Computed values

Within r2SCAN+rVV10, a surface Co atom (bonded to 9 Co, and to C and O of the adsorbate; 0.1 Å above the adsorbate-free surface's top heavy atom) beside the adsorbed product of the step OMe* → H2C=O* + H* (earlier: OMe is adsorbed alone) on bare Co(0001) (coverage 1.19 per nm²) (remark: the product may have lower forms) is found to have a shortest bond length Co-Co of 2.40 Å, a longest bond length Co-Co of 2.57 Å, a bond length Co-C (to the adsorbate) of 1.98 Å and a bond length Co-O (to the adsorbate) of 2.08 Å.